| compound | system | theory | remark | result |
|---|---|---|---|---|
| gallium nitride (GaN) | H in an interstitial position (H_i), charge 0, spin 1/2, about C3v symmetry, nucleus: N with 4 Ga at 1.94 to 1.95 Å, 5.18 Å from the atom with the most spin, mean of 3 alike | DD-PBE0 on HSE06 geometries | this charge is never the stable one | isotropic ¹⁴N hyperfine coupling a 2.21 MHz; axial ¹⁴N hyperfine coupling b (A∥ = a + 2b) 0.35 MHz; quadrupole coupling eQVzz/h of ¹⁴N 0.06 MHz; net spin on the atom (in its Voronoi cell) 0.007 electrons |
| self-trapped holes (a peroxide at charge +2) in amorphous In-Ga oxide (In:Ga = 1:1) | on atoms within a few Å of an O site at the top of the valence band, originally bonded to Ga at 1.82 Å, Ga at 1.88 Å, In at 2.26 Å, Fermi level at the conduction band minimum, against the perfect film | DD-PBE0 | a learned potential made the glass; not checked against measurements, and a related check on crystals missed; one site in one model | formation energy (charge +2) 4.59 eV |
| wurtzite GaN with 33.3% Sc on the cation sublattice, the Sc atoms filling neighboring basal planes in turn | no applied stress or strain, modeled with a Ga32Sc16N48 cell | r2SCAN | not checked against measurements | electromechanical coupling kt² 2.7 % |
| reaction Mo(N(CH3)2)4* → Mo(N(CH3)2)3* + N(CH3)2* on Mo(110) precovered with 3.4 C2H5 per nm² | 1.75 nm² of surface per periodic cell | harmonic transition-state theory on rev-vdW-DF2 | this method missed its lab check on clean surfaces' barriers; may be too fast, as any rise to the separated fragments isn't counted | log10 of the forward rate constant in s⁻¹ (200 °C) 8.7; log10 of the forward rate constant in s⁻¹ (300 °C) 9.5; log10 of the forward rate constant in s⁻¹ (400 °C) 10.1; log10 of the reaction probability per collision from the gas (300 °C, if the layer doesn't block it) 0.0 |
| gaseous HNC | name: hydrogen isocyanide | PBE0-D3(BJ)//ωB97X-D3(BJ) | - | vertical ionization energy 12.05 eV; adiabatic ionization energy 11.97 eV |
| gas-phase reaction Ru(acac)2(CO)2 → Ru(acac)(CO)2 + acac | acac: acetylacetonato | ωB97M-V//PBE0-D3(BJ) | not checked against measurements | bond dissociation enthalpy at 298 K 309.4 kJ/mol; Gibbs energy of reaction at 298 K and 1 bar 241 kJ/mol; Gibbs energy of reaction at 500 K and 1 bar 193 kJ/mol; Gibbs energy of reaction at 700 K and 1 bar 145 kJ/mol |
| ordinary In–O bond in the vicinity of the interface of amorphous Al2O3 on amorphous InGaZnO4 | 3.3 Å into the amorphous InGaZnO4 from interface 2, total charge 0, reaction: In-O + NH3 → In-NH2 + H-O | HISS + transition-state theory with a kT/h prefactor | one path at one site in one model; not checked against measurements | log10 of the zero-point-corrected forward rate per second (at 125 °C) 1.1; log10 of the zero-point-corrected forward rate per second (at 400 °C) 6.2; log10 of the zero-point-corrected reverse rate per second (at 125 °C) 6.6; log10 of the zero-point-corrected reverse rate per second (at 400 °C) 9.4 |
| surface reaction H2* + Cl* → HCl* + H* on the Ru(0001) surface | - | harmonic transition-state theory on optB88-vdW//rev-vdW-DF2 | the same calculation in rev-vdW-DF2 missed its lab check on barriers; probably too high; only an estimate, as no saddle converged | log10 of the forward rate constant in s⁻¹ (200 °C, per site at unit coverages) -0.3; log10 of the forward rate constant in s⁻¹ (300 °C, per site at unit coverages) 2.3; log10 of the forward rate constant in s⁻¹ (400 °C, per site at unit coverages) 4.1; log10 of the backward rate constant in s⁻¹ (300 °C, per site at unit coverages) 12.4 |
| a-InGaZnO (In:Ga:Zn = 1:3:2) | Ga atom (bonded to 4 O; to 5 O without the defect; 2.36 Å from the defect) at an O vacancy (charge 0; the missing O was bonded to 1 In and 3 Ga; nearest metals Ga at 1.4 Å, Ga at 1.5 Å, Ga at 2.4 Å, In at 2.4 Å and Ga at 3.2 Å) | r2SCAN | such values missed their lab check; a learned potential made the glass | quadrupole coupling C_Q of ⁷¹Ga -12.6 MHz; field-gradient asymmetry η 0.67 |
| isolated neutral Ne–Mg diatomic system | lowest electronic state found, interaction energy divided by the bare nuclear Coulomb repulsion | scalar-relativistic r²SCAN | not checked against measurements | screening function (1.4 Å apart) 0.00399; screening function (1.5 Å apart) 0.00284; screening function (1.6 Å apart) 0.00209; screening function (1.8 Å apart) 0.00127; screening function (2 Å apart) 0.000858; screening function (2.2 Å apart) 0.000615 |
| halite-type AlN with lutetium replacing 25% of the host cations | cell and ions relaxed to zero stress, single Al36Lu12N48 SQS cell | r²SCAN+rVV10 | - | volume per cation site 19.31 Å³ |
| SiH2(NEt2)2 adsorbed on amorphous SiO2 with 4.1 OH per nm² | adsorbed as the whole molecule, 0.69 per square nanometre | HSE06-D3//r²SCAN+rVV10 | the same calculation in r2SCAN+rVV10 missed its lab check; one small patch, and a learned potential made the glass; the surface is metastable, as it has a lower form | adsorption energy (negative if bound) -1.30 eV |
| breakdown of CCHCHCCHC* into CCHCHC* and CHC* on an Rh(111) surface carrying a preadsorbed N layer of 4.0 atoms per nm² | 1.01 nm² of surface per periodic cell | harmonic transition-state theory on optB88-vdW//rev-vdW-DF2 | the same calculation in rev-vdW-DF2 missed its lab check on clean surfaces' barriers; the layer rearranges into a higher form than its reference, and a lower one may exist | log10 of the forward rate constant in s⁻¹ (200 °C) -1.8; log10 of the forward rate constant in s⁻¹ (300 °C) 0.9; log10 of the forward rate constant in s⁻¹ (400 °C) 2.9 |
| Co(CO)2 adsorbed on the Co/Si termination of CoSi2(110) | - | rev-vdW-DF2 | some starts fell apart, so it may be short-lived | shortest bond from adsorbate Co to surface Si 2.21 Å; shortest bond from adsorbate Co to surface Co 2.47 Å; Co-C bond length within the adsorbate 1.77 Å; C-O bond length within the adsorbate 1.16 Å |
| amorphous HfO2 bearing 6.7 OH groups per square nanometer | C atom (in CH3O3S; bonded to 3 H and S) of reacted MeSO3H (split into CH3O3S (on Hf) and H (on O)), surface concentration Γ = 0.84 nm⁻² | PBEsol ΔSCF on r²SCAN+rVV10 geometries | not checked against measurements; one small patch, and a learned potential made the glass; other products may be lower | core-level C 1s binding-energy shift (relative to C bonded to 3 H and S in gaseous MeSO3H) -1.79 eV |
| (0001) facet of LaF3 | reaction La* + 3 F* + Hdmae(g) → La vacancy + LaF2(dmae)(g) + HF(g) (dmae = 2-dimethylaminoethoxide) at a top La atom (originally bonded to 9 F), simulation cell with a 1.33 nm² cross-section parallel to the surface | r²SCAN+rVV10 | this method missed its lab check on which materials etch | overall reaction energy per atom removed 6.30 eV |